At the transition-state theory on r2SCAN+rVV10 level, the reaction O-H* + GaMe3 → O-GaMe2* + CH4 (first ligand exchange) on monoclinic HfO₂(1̄11) surface, hydroxylated to 2.3 terminal OH nm⁻² and 2.3 bridging OH nm⁻², with 2.3 H₂O nm⁻² (surface cell area 1.31 nm²) (remark: this method missed its lab check on barriers) shows a log10 of the number of barrier crossings per second per free site from the gas at 1 Torr, 200 °C of 4.3, a log10 of the number of barrier crossings per second per free site from the gas at 1 Torr, 300 °C of 3.5 and a log10 of the number of barrier crossings per second per free site from the gas at 1 Torr, 400 °C of 3.0.
At the hybrid DFT (HSE06) level, the zirconium-sulfur pair (Zr_Si–S_O) in α-quartz SiO₂ (total magnetic moment 1 μB for q = +3 and 0 μB for q = +2, metastable configuration at q = +3) (remark: it has rearranged away from the named sites; an unsure charge correction) shows a ΔQ in the one-dimensional configuration coordinate diagram (+3/+2) of 3.23 amu^½ Å and a largest atomic displacement between the +3 and +2 charge states of 0.35 Å.
At the r2SCAN+rVV10 level, the band of the skeletal bend at CH bonded to two C and Ru (mixed with the antisymmetric Ru-C stretch of CH bonded to two C and Ru; 3 modes per cell) at the reacting site after the step RuCp2 → C10H9Ru* + H* (RuCp2 dissociates at a C-H bond of a ring) on Ru(0001), with a quarter layer of O in hcp hollows (2×2) (1.0 nm² cell) (remark: not checked against measurements; the product may have lower forms) shows an out-of-plane IR intensity per cell of 0.3 km/mol.
According to hybrid DFT (HSE06), a cobalt atom occupying an aluminum lattice site in wurtzite AlN (P6₃mc) (charge +1, spin 5/2, about C3v symmetry, nucleus: Co with 4 N at 1.90 Å, part of the defect and with the most spin) (remark: transition-metal guests' couplings missed their lab check; the orbital term is left out, and may be large) has an A_iso(⁵⁹Co) of -140 MHz and an axial part (A∥ − A_iso)/2 of the ⁵⁹Co hyperfine coupling of 0.84 MHz.
At the DFT (r2SCAN) level, an extra Mg atom in H-free amorphous silicon oxycarbide with 9% C (q = 0, average of the lowest-energy sites of the cells) (remark: the glass is a bond-switching model) shows an electrons lost by Mg according to Bader charge analysis of 1.74 e and a total magnetisation of 0.0 Bohr magnetons.
At the hybrid DFT (HSE06) level, a nickel atom occupying a zirconium lattice site in monoclinic ZrO₂ (P2₁/c) (charge +1, spin 1/2, about C1 symmetry, nucleus: O with 1 Ni at 1.93 Å and 2 Zr at 2.42 to 2.47 Å, with the most spin) (remark: a lower, rearranged state exists) shows a local p-channel spin population (PAW-sphere projection) of 0.742 electrons.
According to harmonic transition-state theory on rev-vdW-DF2, the reaction Ir(C2H4)2(Cp)* → Ir(C2H4)2* + (Cp)* on Ir(211) precovered with 5.5 H per nm² (1.82 nm² surface supercell) (remark: this method missed its lab check on clean surfaces' barriers; the barrier may be far too high, as the path may not begin at the reactant's lowest pose; may be too fast, as any rise to the separated fragments isn't counted) has a log10 of the probability of reaction per impinging gas molecule at 300 °C, provided the layer does not block it of 0.0.
At the hybrid DFT (HSE06) level, nickel in an interstitial position in alpha-Al₂O₃ (charge +3, spin 1/2, about Ci symmetry, nucleus: O with 4 Al at 1.89 to 2.09 Å and 1 Ni at 1.98 Å, 1.98 Å from the atom with the most spin, mean of 2 alike) shows a local p-channel spin population (PAW-sphere projection) of 0.093 electrons.
According to detailed balance with unit sticking on rev-vdW-DF2, Al(CH3)F2 adsorbed on Al-terminated Ni2Al3(10-11) (remark: this method missed its lab check on binding energies) has a log₁₀ of the desorption rate coefficient in s⁻¹ at 200 °C of -6.6, a log₁₀ of the desorption rate coefficient in s⁻¹ at 300 °C of -2.5 and a log₁₀ of the desorption rate coefficient in s⁻¹ at 400 °C of 0.4.
At the r2SCAN on r2SCAN+rVV10 geometries level, reacted GaMe3 (split into CH3Ga (on N) and 2 × CH3 (on Si)) on clean β-Si₃N₄(101̄0) surface (surface concentration Γ = 0.76 nm⁻²) (remark: other products may be lower) shows a vacuum-level shift upon adsorption (vs. the adsorbate-free surface) of -1.07 eV.
At the r2SCAN-D4/SMD//B3LYP-D4 level, the oxidation by aqueous Cl₂ of the Si–Si bond in silicon modeled as a Si(SiH₃)(OH)₂–SiH₃ cluster (one-step oxidation, [etchant] = 1 M, 3 extra explicit H2O) (remark: this method missed its lab check) shows a Gibbs free energy of the reactant complex relative to the separated reactants at 25 °C of 14.3 kJ mol⁻¹, a Gibbs energy of the transition state relative to the separated reactants (2 Si-Cl bonds form, Si-Si breaks and Cl-Cl breaks, 25 °C) of 36.6 kJ mol⁻¹ and a relative free energy of the product complex (PC) at 25 °C, with the sum of the isolated reactants set to zero of -401.1 kJ mol⁻¹.
According to DD-PBE0 on HSE06 geometries, P on C's site next to P on Si's site in 4H-SiC (P63mc) (4H polytype, charge +1, spin 1/2, on the hexagonal site of C and the quasi-cubic site of Si, about Cs symmetry, nucleus: Si with 4 C at 1.87 to 1.91 Å, 3.11 Å from the atom with the most spin, mean of 2 alike) (remark: this charge is never the stable one; rough, as it's sensitive to the k-mesh; the isotropic part lacks core polarization) has an A_iso(²⁹Si) of -17.6 MHz and an axial spin-dipolar term b of the ²⁹Si A-tensor (A∥ = a_iso + 2b) of -1.22 MHz.